crystal	space group	method	remark	result
monoclinic NiCoTe4	P2_1/c	r²SCAN	-	mean density of states in a window of roughly ±0.4 eV centred on EF 0.625 states/eV per atom; E_mix (ref. NiTe2 and CoTe2, both Pa-3) -3.822 meV per atom
SrRh2Sb2	P3221	r²SCAN	-	mean density of states in a window of roughly ±0.4 eV centred on EF 0.335 states/eV per atom
monoclinic ordered Ti2Mo0.5W0.5C2	Pm	TPSS	-	mean density of states in a window of roughly ±0.4 eV centred on EF 0.424 states/eV per atom
orthorhombic AgAuCaSiGe	C222_1	vdW-DF2	-	mean density of states in a window of roughly ±0.4 eV centred on EF 0.349 states/eV per atom; E_mix (ref. CaAuAgGe2 and CaAuAgSi2, both I-4m2) 4.654 meV per atom
Au2SnBi2	P21/m	r²SCAN	-	mean density of states in a window of roughly ±0.4 eV centred on EF 0.395 states/eV per atom
tetragonal Ru2SrSi2	I4/mmm	r2SCAN+D3(BJ)	-	mean density of states in a window of roughly ±0.4 eV centred on EF 0.368 states/eV per atom
trigonal ordered GeS0.25Se1.75	P3m1	r2SCAN+rVV10	-	mean density of states in a window of roughly ±0.4 eV centred on EF 0.208 states/eV per atom
VAu	P2/m	r²SCAN	doubtful: the cells may differ in a second way, such as a distortion that only some of them made, so their differences needn't come from the stated change	mean density of states in a window of roughly ±0.4 eV centred on EF 0.990 states/eV per atom; highest phonon frequency at q = 0 for the cell used in the calculation 251.9 cm^-1
Ag3SbO4	R3c	BLYP	-	mean density of states in a window of roughly ±0.4 eV centred on EF 0.399 states/eV per atom
orthorhombic ordered VMo0.5W0.5	Pmmm	r2SCAN+SOC	-	mean density of states in a window of roughly ±0.4 eV centred on EF 0.914 states/eV per atom; E_mix (ref. VMo and VW, both Cmmm) 1.187 meV per atom
tetragonal Al8As3N5	I-4m2	PBEsol	-	mean density of states in a window of roughly ±0.4 eV centred on EF 0.167 states/eV per atom; highest phonon frequency at q = 0 for the cell used in the calculation 630.1 cm^-1; E_mix (ref. AlAs and AlN, both F-43m) 379.0 meV per atom
monoclinic TiHf2Se6	C2/m	rVV10	-	mean density of states in a window of roughly ±0.4 eV centred on EF 0.233 states/eV per atom; G_Hill 14.72 GPa; isotropic Young's modulus in the Voigt–Reuss–Hill (VRH) scheme 38.62 GPa; VRH Poisson's ratio 0.312